Computed values

When a free-standing (100) film of 8 cation layers cut from tetragonal (P42/nmc) Hf0.5Zr0.5O2 (indexed on a 3.6 × 3.6 × 5.2 Å cell, Hf and Zr in alternate planes, with 3 HCl taken up on each face per 37 Å² cell) is calculated with PBEsol on r²SCAN+rVV10 geometries (remark: not checked against measurements; some molecules are loosely bound and turn easily; sensitive to the arrangement of H), the magnitude of the difference between its faces' vacuum levels is 0.00 eV. When a bilayer of H-WSTe (Te-W-S from the bottom) on H-WSTe (S-W-Te from the bottom) in AbA BcB stacking (sites lettered from the bottom, anions in capitals) is calculated with rev-vdW-DF2 with spin-orbit coupling (remark: not checked against measurements), the splitting of the top two valence bands at K is 51 meV and the mean electrostatic potential at the upper layer's atoms minus the lower's is -15.7 mV. When the transition state in the aqueous oxidation of the Si-Si bond of Si(BH3⁻)(SiH3)(OH)-SiH3 (a cluster model of silicon with boron) by peracetic acid (3 further explicit waters, etchant at 1 mol/L, one-step oxidation; at this point: 2 Si-O bonds form, Si-Si breaks, O-O breaks and 2 H transfers) is calculated with B3LYP-D4/C-PCM, the Si-Si distance (bond to the leaving group) is 2.388 Å, the magnitude of the imaginary frequency is 478 cm-1, the Si-O distance (forming bond) is 2.800 Å and the angle between the forming bond and the bond to the leaving group is 40 degrees. When gaseous MeN=CH2 (name: N-methylmethanimine) is calculated with G0W0@ωB97X-D3(BJ)//ωB97X-D3(BJ), the binding energy of occupied level 1 (counted from the highest, with levels of like energy grouped) is 10.1 eV, the binding energy of occupied level 2 (counted from the highest, with levels of like energy grouped) is 11.5 eV, the binding energy of occupied level 3 (counted from the highest, with levels of like energy grouped) is 13.8 eV, the binding energy of occupied level 4 (counted from the highest, with levels of like energy grouped) is 15.3 eV, the binding energy of occupied level 5 (counted from the highest, with levels of like energy grouped) is 16.0 eV and the binding energy of occupied level 6 (counted from the highest, with levels of like energy grouped) is 16.6 eV. When a shorted capacitor of polar (Pca21) Hf0.5Zr0.5O2 (111) between Ru(0001) electrodes (6 cation planes thick, ordered alloy, hcp Ru strained to fit the film, abrupt single-domain model, polarization counted from cubic fluorite, with Zr in place of all the outermost cations at its top interface, polarized toward the top interface) is calculated with RPBE on r²SCAN+rVV10 geometries (remark: not checked against measurements), the out-of-plane electric field in the film (negative if it opposes the polarization) is 1.8 MV/cm. We ran harmonic transition-state theory on optB88-vdW//rev-vdW-DF2 on the reaction Ir(hfac)(CO)2* → Ir(hfac)(CO)* + CO* on Ir(211) precovered with 1.1 hfac per nm² (1.82 nm² cell, hfac: hexafluoroacetylacetonate) (remark: the same calculation in rev-vdW-DF2 missed its lab check on clean surfaces' barriers; may be too fast, as any rise to the separated fragments isn't counted) and found that its log10 of the forward rate constant in s⁻¹ (200 °C) is 12.6, its log10 of the forward rate constant in s⁻¹ (300 °C) is 12.7, its log10 of the forward rate constant in s⁻¹ (400 °C) is 12.7 and its log10 of the reaction probability per collision from the gas (300 °C, if the layer doesn't block it) is 0.0. We ran r²SCAN ΔSCF on r²SCAN+rVV10 geometries on a surface Ru atom (bonded to O and 9 Ru, and to Br of the adsorbate; 1.1 Å below the adsorbate-free surface's top heavy atom; one of 2 alike) beside intact adsorbed TiBr4 on Ru(0001), with a quarter layer of O in hcp hollows (2×2) (coverage 0.99 per nm²) (remark: its lab check passed, but had no case like this; partly dissociated, with a bond stretched by over 18%; at best metastable, as a reacted form is lower; a bond of the surface opens) and found that its core-level Ru 3d5/2 binding energy (from the Fermi level, calibrated to one measured line) is 280.10 eV, its core-level Ru 3d5/2 binding-energy shift (relative to the substrate's own line) is 0.10 eV, its initial-state part of the Ru 3d5/2 shift (relative to the substrate's own line) is 0.15 eV and its final-state (screening) part of the Ru 3d5/2 shift (relative to the substrate's own line) is -0.05 eV. We ran r²SCAN+rVV10//rev-vdW-DF2 on the reaction Zr(CH3O)* + H* → Zr* + CH3OH* on Al-terminated D023-ZrAl3(110) (remark: the same calculation in rev-vdW-DF2 missed its lab check; the saddle is only one stage's, and another may be higher; DFT didn't follow the whole path) and found that its activation barrier from the separately adsorbed reactants is 2.19 eV. When a Si dangling bond (backed by three Si, a model of the Pb1 centre) near the interface of SiO2 on Si(001) (model 2) (1.1 Å into the Si from interface 2, total charge +1, reaction: Si-H → H in one of that atom's back bonds) is calculated with HSE06 + transition-state theory with a kT/h prefactor (remark: one path at one site in one model; this method missed its lab check), the log10 of the zero-point-corrected reverse rate per second (at 125 °C) is 8.3 and the log10 of the zero-point-corrected reverse rate per second (at 400 °C) is 10.4. When In on Hf's site next to Lu on Hf's site in monoclinic HfO2 in P21/c (charge -1, spin 1/2, about C1 symmetry, nucleus: Hf with 7 O at 2.05 to 2.21 Å, 2.1 Å from the atom with the most spin) is calculated with PBEsol on HSE06 geometries (remark: this charge is never the stable one; the isotropic part lacks core polarization), the isotropic ¹⁷⁷Hf hyperfine coupling a is -15.5 MHz and the axial ¹⁷⁷Hf hyperfine coupling b (A∥ = a + 2b) is -0.42 MHz. We ran PBEsol on r²SCAN geometries on Ru-site Bi in amorphous Ru80P20 (average over sites) (remark: not checked against measurements; a learned potential made the glass; some hops differ from the host atom's; sites were chosen for an easy hop of the host's atom) and found that its binding energy to a neighbouring Ru vacancy (positive if they attract) is 0.98 eV. When γ-InSe (R3m) with 6.25 % of the In atoms substituted by Zn, i.e. 1.1×10²¹ Zn per cm³ (bulk layered host, neutral dopants in periodic supercell geometry at the site neighboring 3 Se and 1 In (bottom half of the layer in z), lattice held at undoped r2SCAN+rVV10 values, site sym. 3m, w/o SOC) is calculated with LAK on r²SCAN+rVV10 geometries (remark: not checked against measurements; another form is close in energy, and other methods may prefer it), the dopant scattering potential for holes (rms matrix element times cell volume, between states 0.37 Å⁻¹ apart and 0.61 eV from the band edge) is 220 eV Å³. When Ag_i in α-aluminum trifluoride (under the most favourable growth conditions for the dopant, Δμ_Ag = 0 eV relative to the elemental phase) is calculated with r²SCAN with HSE06 band edges (remark: a lower state may be missing; not checked against measurements), the formation energy with Fermi level at valence band top (charge +1) is -2.84 eV, the formation energy with Fermi level at valence band top (charge 0) is 6.09 eV and the formation energy with Fermi level in mid gap is 2.42 eV. We ran HISS on Bi_Y in C-type yttrium(III) oxide (Y site type: 6 × O at mean 2.28 Å, spin polarization 0 μB at q = -2 and 1 μB at q = -3, metastable minimum used for q = -3) (remark: one charge is never the lowest (negative U); the host also self-traps holes; such values missed their lab check) and found that its emission width at 0 K (hole capture at charge -3) is 0.51 eV. We ran DFT-r2SCAN on an In atom (bonded to 5 O; to 6 O without the defect; 2.50 Å from the defect) at interstitial H (charge -1; as a hydroxyl; nearest metals In at 2.4 Å, In at 2.5 Å, In at 2.5 Å, In at 2.9 Å and Ga at 3.2 Å) in amorphous In-Ga oxide (In:Ga = 2:1) (remark: such values missed their lab check, which had only other elements; a learned potential made the glass; it may ionize in a larger cell; metals trap two of the electrons, and in HSE06 such forms are almost never as stable as charge +1; includes a lasting rearrangement of the glass; the sign means little, as η is near 1) and found that its quadrupole coupling C_Q of ¹¹⁵In is 235 MHz and its field-gradient asymmetry η is 0.94. When an O atom (bonded to 2 In and 2 Zn; 3.09 Å from the defect) at an O vacancy (charge +2; the missing O was bonded to 1 In and 3 Zn; nearest metals Zn at 1.9 Å, Zn at 2.1 Å, In at 2.5 Å, Zn at 2.6 Å and Zn at 3.1 Å) in non-crystalline In–Ga–Zn oxide with [In]:[Ga]:[Zn] = 2:1:3 is calculated with LAK on r²SCAN geometries (remark: such values missed their lab check; a learned potential made the glass), the quadrupole coupling C_Q of ¹⁷O is -1.48 MHz. We ran HISS on N_O near the Al2O3/Al0.25Ga0.75N(0001) interface (1.0 Å into the amorphous Al2O3 from interface 1, the Ga face, (0001), of Al0.25Ga0.75N against Al2O3, at a site bonded to 2 Al + 1 Ga, Fermi level at the VBM of Al0.25Ga0.75N, against N2 molecules and O2 molecules) (remark: one site in one model; the defect moves or rebonds away from this site; not converged with the cell's size; not checked against measurements) and found that its formation energy (charge +5) is -0.42 eV. We ran harmonic transition-state theory on r²SCAN+rVV10//rev-vdW-DF2 on the reaction CoCp(CO)2* → CoCp(CO)* + CO* on Si-terminated CoSi2(111) precovered with 8.1 Cl per nm² (slab cell with a surface area of 1.49 nm²) (remark: the same calculation in rev-vdW-DF2 missed its lab check on clean surfaces' barriers; the surface itself rearranges; may be too fast, as any rise to the separated fragments isn't counted) and found that its log10 of the forward rate constant in s⁻¹ (200 °C) is 0.5, its log10 of the forward rate constant in s⁻¹ (300 °C) is 2.8, its log10 of the forward rate constant in s⁻¹ (400 °C) is 4.3 and its log10 of the reaction probability per collision from the gas (300 °C, if the layer doesn't block it) is -9.6. We ran HSE06 on r²SCAN geometries on an O atom (bonded to 3 Ga; 2.30 Å from the defect) at an O vacancy holding two H (charge 0; as two H on metals; the missing O was bonded to 3 Ga; nearest metals Ga at 1.7 Å, Ga at 2.1 Å, Ga at 2.9 Å, Ga at 3.2 Å and Ga at 3.5 Å) in Ga2O3 with an amorphous structure (remark: such values missed their lab check; a learned potential made the glass) and found that its quadrupole coupling C_Q of ¹⁷O is 5.63 MHz. When Cu on Ga's site in zinc-blende GaP in F-43m (charge 0, spin 1, about C3v symmetry, nucleus: Ga with 4 P at 2.34 to 2.37 Å, 3.8 Å from the atom with the most spin, mean of 3 alike) is calculated with DD-PBE0 on HSE06 geometries (remark: sensitive to the k-mesh; rough, as it's sensitive to the k-mesh; the isotropic part lacks core polarization), the isotropic ⁶⁹Ga hyperfine coupling a is 3.19 MHz and the axial ⁶⁹Ga hyperfine coupling b (A∥ = a + 2b) is 2.52 MHz. We ran RPBE + harmonic transition-state theory on rescaled r²SCAN geometries and vibrations on O_i migration in cubic tungsten mononitride in Pm-3m, #221 (O replacing N at rest, the N atom kicked out, gas reference O2 at 1 bar, dilute, no compounds formed) (remark: not checked against measurements; the lowest interstitial has a host atom off its site, which may take a high barrier to reach; in the undisturbed crystal it would dissolve less, bind to vacancies much more strongly and perhaps move faster; one hop wasn't confirmed by a DFT saddle, so a barrier may be higher; a lower path may have been missed; reaching this path from the most stable site may cost more; beyond the dilute limit, so only a formal value) and found that its log10 of the permeability in atoms/(m s) (100 °C) is -37.1, its log10 of the permeability in atoms/(m s) (400 °C) is -12.7 and its log10 of the permeability in atoms/(m s) (800 °C) is -1.3. When an O atom (bonded to 2 In and 1 Ga at 1.89 to 2.10 Å) in non-crystalline In–Ga–Zn oxide with [In]:[Ga]:[Zn] = 3:2:1 (melt-quench model no. 7, without defects) is calculated with DFT-r2SCAN (remark: such values missed their lab check; a learned potential made the glass), the quadrupole coupling C_Q of ¹⁷O is 3.63 MHz and the field-gradient asymmetry η is 0.58. When cyclo-CH(O)CHCHCHCHCH_ads at the Rh(100) surface is calculated with rev-vdW-DF2 (remark: this method missed its lab check), the formation energy (against H2O(g), CH4(g) and H2(g)) is 4.86 eV. We ran DFT-r2SCAN on V migration by the interstitial mechanism in HfB2 in P6/mmm (remark: not checked against measurements) and found that its migration barrier (within the (001) plane) is 1.39 eV, its migration barrier (in all three dimensions) is 1.41 eV, its energy of the true interstitial above the lowest form, where it takes a host atom's site is 0.50 eV and its migration barrier as a true interstitial, never resting on a host atom's site is 0.88 eV. When a Ga atom (bonded to 4 O and 1 H; to 5 O without the defect; 1.93 Å from the defect) at interstitial H (charge -1; as H on metal; nearest metals Ga at 1.6 Å, Ga at 1.9 Å, Ga at 2.6 Å, Ga at 2.9 Å and Ga at 3.0 Å) in amorphous InGaO_x (In/Ga = 1/5) is calculated with DFT-r2SCAN (remark: not checked against measurements; a learned potential made the glass; usually not the lowest form at this charge; without the cell's charged background, about 0.2 eV higher per unit of positive charge; with the core hole its sign may differ), the initial-state Ga 1s binding-energy shift (relative to its element's mean in the defect-free film) is 0.20 eV and the initial-state Ga 1s binding-energy shift (relative to the same atom without the defect) is -0.10 eV. We ran HSE06//r²SCAN+rVV10 on the reaction HF(g) → HF(surface, split or whole) on (2×1) Ge(100) with H on every dimer atom, one each, plus 2.3 adsorbed HF per nm² (1.28 nm² slab cell) (remark: r2SCAN+rVV10 missed its lab check on metals; a rebuilt layer, which a real surface needn't reach) and found that its mean reaction energy (from zero up to this coverage) is -0.26 eV and its mean reaction energy (from 1.6 per nm² up to this coverage) is -0.27 eV. We ran transition-state theory on RPBE with PBEsol's prefactor on a single Al adatom on Pt(111) under 3% of biaxial tension (remark: not checked against measurements) and found that its rate per path of hopping in the easiest direction (25 °C) is 3.3e+08 s⁻¹, its rate per path of hopping in the easiest direction (100 °C) is 2.3e+09 s⁻¹, its rate per path of hopping in the easiest direction (250 °C) is 2.2e+10 s⁻¹ and its rate per path of hopping in the easiest direction (400 °C) is 7.4e+10 s⁻¹. We ran r²SCAN+rVV10 + harmonic transition-state theory on rescaled rev-vdW-DF2 geometries and vibrations on inward diffusion of B at the W(100) surface (1.2 B atoms/nm², from its most stable site up to 2.15 Å deep to that 2.15 to 4.3 Å deep) (remark: not checked against measurements; a host atom moved far off its site; a lower route may have been missed) and found that its log10 of the rate constant in s⁻¹ (200 °C) is -25.4, its log10 of the rate constant in s⁻¹ (300 °C) is -18.8 and its log10 of the rate constant in s⁻¹ (400 °C) is -14.1. We ran HSE06 on r²SCAN geometries on an H atom (neighbours Ga at 1.59 Å (which has 3 O), Zn at 1.88 Å (3 O); nearest O at 2.64 and 2.76 Å) at an O vacancy with one H 3.5 Å away (charge 0; as H on metal; the missing O was bonded to 1 In, 1 Ga and 2 Zn; the metals nearest to the vacant site are Zn at 1.6 Å, Ga at 2.1 Å, Zn at 2.2 Å, Zn at 2.2 Å and Zn at 3.6 Å) in InGaZnO4 with an amorphous structure (remark: a learned potential made the glass; this form is never the stable one in HSE06) and found that its net s spin on the atom (in its PAW sphere) is 0.001 electrons. We ran r²SCAN+rVV10 on the reaction Si-H + H2 → Si-H + H2 of one molecule with one Si-H bond in amorphous SiCN:H dielectric whose H atomic fraction is 21% (represented by Si46N32C26H28) (mean from a sample of 3 typical bonds) (remark: this method missed its lab check on reaction energies; the glass is a bond-switching model; this glass's gap and easiest reactions may be those of defects; an exchange, so it measures only a rearrangement of the glass) and found that its reaction energy (from the free gas and the empty glass, with the by-product removed to the gas, negative if favourable) is 0.00 eV. When the reaction Ru(tmm)(CO)3* → Ru(tmm)(CO)2* + CO* on Al-terminated RuAl(100) precovered with 14.9 Al per nm² (1.61 nm² cell, tmm: trimethylenemethane) is calculated with harmonic transition-state theory on r²SCAN+rVV10//rev-vdW-DF2 (remark: the same calculation in rev-vdW-DF2 missed its lab check on clean surfaces' barriers; the saddle has no imaginary mode on a rigid slab; the surface itself rearranges; the layer is metastable; may be too fast, as any rise to the separated fragments isn't counted), the log10 of the reaction probability per collision from the gas (300 °C) is 0.0. We ran DFT-PBEsol on diffusion of the Al vacancy along the coincidence interface of RuAl(110) with O-terminated α-quartz SiO2(0001) (10:6 lattice match, 0° rotation, strains of 1.1% and -1% in SiO2) (remark: the same calculation in r2SCAN missed its lab check; an idealized interface; may depend on the cell's width; not relaxed in its magnetic state; the interface was relaxed in a higher electronic state) and found that its segregation energy from the same defect in bulk RuAl (negative if bound) is -2.41 eV.